[LDA (VWN)] gamma-CuTi, -0.75% biaxial strain in the (110) plane: near-Fermi-level density of states (DOS, window half-width ≈ 0.2 eV) = 0.593 states/eV per atom, Fermi velocity averaged over the Fermi surface = 3.879 10⁵ m/s
[PET-OMat-S (machine-learned potential)] Mg3Cd3SeTe5 (P3m1), +3% shear strain between [11-20] and [1-100]: strain energy Es = 1.208 meV per atom, stress in shear = 0.376 GPa
[DFT (PBE)] Al2C3Hf5 (R-3m), at 8 GPa: volume per atom = 15.2 Å3/atom
[PBE+D3] Mg3N2O8 (P2_1/c): conduction-band effective mass = 0.50 m_e
[DFT (PBE)] In5PAs2Sb2 (R3m), -1% biaxial strain in the (0001) plane: calculated energy gap = 0.00 eV
[DFT (PBE)] Li2NbSe6Ta (R3): calculated energy gap = 0.61 eV
[DFT (PBEsol)] BIn2N3 (P3m1) (remark: doubtful: the gap is so narrow that the bands may be inverted): conduction-band effective mass = 0.06 m_e
[SevenNet-0 (machine-learned potential)] In2SSe, nanosheet: min. optical phonon freq. at Γ (imag. as negative) = 17.71 cm-1
[r²SCANh] BiIn3O6 (R3): calculated direct band gap = 3.366 eV
[DFT (PBEsol)] K2Te3 (Pnma): maximum first-shell bond length around potassium = 3.881 Å
[DFT (PBE)] Al2CGeMg (P3m1), +1.2% uniaxial strain along [0001]: near-Fermi-level density of states (DOS, window half-width ≈ 0.2 eV) = 0.213 states/eV per atom, strain energy Es = 0.703 meV per atom, uniaxial stress (tension positive) = 1.088 GPa
[GW (G₀W₀@PBE)] GeSe2Sn (Pmn2_1): calculated energy gap = 0.69 eV